transition-state theory with Eckart tunneling on PW6B95-D3(BJ)//ωB97X-D3(BJ) run on homogeneous gas-phase protolytic reaction between Ta(CH₃O)₃Cl₂ and CH₃OH producing Ta(CH₃O)₄Cl and HCl (remark: the same calculation in ωB97M-V missed its lab check on rates; overstated, as the saddle lies below the reactants) finished: log10 of the rate constant in cm³ molecule⁻¹ s⁻¹ (100 °C, high-pressure limit) = -14.9, log10 of the rate constant in cm³ molecule⁻¹ s⁻¹ (200 °C, high-pressure limit) = -14.8, log10 of the rate constant in cm³ molecule⁻¹ s⁻¹ (300 °C, high-pressure limit) = -14.7, log10 of the rate constant in cm³ molecule⁻¹ s⁻¹ (400 °C, high-pressure limit) = -14.7
transition-state theory with Eckart tunneling on r2SCAN-D4//ωB97X-D3(BJ) run on homogeneous gas-phase protolytic reaction between WCl₅ and HBr producing WBrCl₄ and HCl (remark: the same calculation in ωB97M-V missed its lab check on rates; strong spin-orbit coupling is left out) finished: log10 of the rate constant in cm³ molecule⁻¹ s⁻¹ (100 °C, high-pressure limit) = -13.4, log10 of the rate constant in cm³ molecule⁻¹ s⁻¹ (200 °C, high-pressure limit) = -13.3, log10 of the rate constant in cm³ molecule⁻¹ s⁻¹ (300 °C, high-pressure limit) = -13.2, log10 of the rate constant in cm³ molecule⁻¹ s⁻¹ (400 °C, high-pressure limit) = -13.1
transition-state theory with Eckart tunneling on ωB97M-V//ωB97X-D3(BJ) run on gas-phase oxidative-addition pathway from Co(CO)₂(NO) + HBr to CoHBr(CO)₂(NO) (remark: this method missed its lab check on rates; spin-contaminated; overstated, as the saddle lies below the reactants; may be far slower at low pressure) finished: log10 of the rate constant in cm³ molecule⁻¹ s⁻¹ (100 °C, high-pressure limit) = -12.8, log10 of the rate constant in cm³ molecule⁻¹ s⁻¹ (200 °C, high-pressure limit) = -12.9, log10 of the rate constant in cm³ molecule⁻¹ s⁻¹ (300 °C, high-pressure limit) = -13.0, log10 of the rate constant in cm³ molecule⁻¹ s⁻¹ (400 °C, high-pressure limit) = -13.0
transition-state theory with Eckart tunneling on r2SCAN-D4//ωB97X-D3(BJ) run on the gas-phase abstraction Si(OCH3)4 + NH2 → Si(OCH2)(OCH3)3 + NH3 finished: log10 of the rate constant in cm³ molecule⁻¹ s⁻¹ (100 °C, high-pressure limit) = -13.5, log10 of the rate constant in cm³ molecule⁻¹ s⁻¹ (200 °C, high-pressure limit) = -13.4, log10 of the rate constant in cm³ molecule⁻¹ s⁻¹ (300 °C, high-pressure limit) = -13.3, log10 of the rate constant in cm³ molecule⁻¹ s⁻¹ (400 °C, high-pressure limit) = -13.2